First-principles data

Formula  Space group  Case  Theory  Remark  Equilibrium activation energy of diffusion as an interstitial, from its most stable site (Ti-rich) [eV]  Equilibrium activation energy of diffusion as an interstitial, from its most stable site (N-rich) [eV]
Ti2N  P42/mnm  dissolved Ga, rich limits set by the pure elements or spontaneous vacancies, ignoring other compounds  PBEsol on r²SCAN geometries  not checked against measurements  1.28  2.93